formula	space group	system	theory	remark	result
additional tungsten atom in the amorphous Ta$_{3}$N$_{5}$ matrix	-	midgap Fermi level	PBEsol on r2SCAN geometries	not checked against measurements; a learned potential made the glass; this method may prefer other sites	charge state with the lowest formation energy 6 e
an extra Co atom in amorphous GeS2	-	Fermi level at mid-gap	DFT-r2SCAN	not checked against measurements; a learned potential made the glass; the guest binds to a flaw of the glass in some cells	charge state with the lowest formation energy 0.00 e
SiC	F-43m	interstitial N at the C core of the 90° Shockley partial, Burgers vector 1/6⟨112⟩, line along ⟨110⟩, glide plane (111), core structure: glide set, with the double-period reconstruction, one defect per 12.3 Å of line	HSE06 on r2SCAN geometries	not checked against measurements	equilibrium charge state q at the dislocation core for E$_{F}$ = E$_{VBM}$ + E$_{g}$/2 0.00 e; most stable charge state in the bulk with the Fermi level at mid-gap 1 e; (+1/0) transition level above the bulk valence band maximum for the defect at the dislocation core 0.95 eV; bulk defect level (+3/+1) above E$_{v}$ 0.87 eV; bulk defect level (+1/0) above E$_{v}$ 1.12 eV; bulk defect level (0/-1) above E$_{v}$ 2.20 eV
an extra Pt atom in organosilicate glass (SiCOH) with CH2 as a quarter of its bridges	-	Fermi level at mid-gap	HSE06 on r2SCAN geometries	not checked against measurements; the glass is a bond-switching model	charge state with the lowest formation energy 0.00 e
a-SiOₓ, x = 1.5, with a single W interstitial	-	midgap Fermi level	PBEsol on r2SCAN geometries	not checked against measurements; the glass is a bond-switching model; no lower charge was tried	charge state with the lowest formation energy 0.00 e
Ge	Fd$\bar{3}$m, No. 227	Sb_Ge at the 90° Shockley partial, Burgers vector 1/6⟨112⟩, line along ⟨110⟩, glide plane (111), core structure: glide set, with the single-period reconstruction, one defect per 16.1 Å of line	HSE06 on r2SCAN geometries	not checked against measurements; an electronic state is unsure	equilibrium charge state q at the dislocation core for E$_{F}$ = E$_{VBM}$ + E$_{g}$/2 -1 e; most stable charge state in the bulk with the Fermi level at mid-gap 1 e; (+1/0) transition level above the bulk valence band maximum for the defect at the dislocation core 0.28 eV; (0/-1) transition level above the bulk valence band maximum for the defect at the dislocation core 0.35 eV
InP	F$\bar{4}$3m, No. 216	iron on the indium sublattice at the P-core 90° Shockley partial dislocation, Burgers vector 1/6⟨112⟩, line along ⟨110⟩, glide plane (111), core structure: glide set, with the double-period reconstruction, one defect per 16.7 Å of line	HSE06 on r2SCAN geometries	not checked against measurements	equilibrium charge state q at the dislocation core for E$_{F}$ = E$_{VBM}$ + E$_{g}$/2 -1 e; most stable charge state in the bulk with the Fermi level at mid-gap -1 e; bulk defect level (0/-1) above E$_{v}$ 0.62 eV
an extra W atom in borosilicate glass with four B to 15 Si	-	Fermi level at mid-gap	DFT-r2SCAN	not checked against measurements; the glass is a bond-switching model; no lower charge was tried	charge state with the lowest formation energy 0.00 e
interstitial Sc atom in porous organosilicate glass (SiCOH) with two methyls per three Si atoms	-	midgap Fermi level	DFT-r2SCAN	not checked against measurements; the glass is a bond-switching model; a higher charge may be more stable	charge state with the lowest formation energy 1 e
additional ruthenium atom in the amorphous As$_{2}$Se$_{3}$ matrix	-	midgap Fermi level	HSE06 on r2SCAN geometries	the same calculation in r2SCAN missed its lab check; a learned potential made the glass; the guest binds to a flaw of the glass in some cells	charge state with the lowest formation energy 0.00 e
additional titanium atom in the amorphous Ga$_{2}$O$_{3}$ matrix	-	midgap Fermi level	DFT-r2SCAN	not checked against measurements; a learned potential made the glass	charge state with the lowest formation energy 4 e